{"compound": "InGaPAs", "space_group": "#25", "system": "+2.4% [010] uniaxial strain", "method": "SevenNet-l3i5+D3(BJ) (machine-learned potential)", "lowest zone-centre optic mode frequency (negative when imaginary) [cm^-1]": 78.41}
{"compound": "InAlO₃", "space_group": "#167", "method": "DFT-PBEsol", "remark": "doubtful", "C11 [GPa]": 328.9, "C12 [GPa]": 228.9}